Calculated properties

formula; system; functional; CBM depth below vacuum [eV]
MgLa₂IrO₆; (010)-oriented film, with a thickness of about 8 Å; DFT (r2SCAN); 4.51